* InGaZnO$_4$ in the amorphous state, O atom (neighbours Ga at 1.88 Å (which has 4 O), Zn at 1.97 Å (4 O), In at 2.06 Å (4 O); 2.78 Å from the defect) at an O vacancy (charge +2; the missing O was bonded to 3 In and 1 Ga; nearest metals Ga at 2.1 Å, In at 2.3 Å, In at 2.4 Å, In at 2.5 Å and Zn at 3.1 Å), 1 eV broadening, energy scale calibrated to ZnO's measured peak: LAK with a full core hole on r2SCAN geometries (remark: such values missed their lab check; a learned potential made the glass; includes a lasting rearrangement of the glass) onset of the O K-edge absorption (where the cross-section reaches 0.25 Mb) 531.84 eV, centroid of the O K-edge absorption (over 528 to 548 eV) 538.57 eV, peak energy of the O K-edge absorption (1st of 2 peaks) 535.1 eV, peak energy of the O K-edge absorption (2nd of 2 peaks) 537.7 eV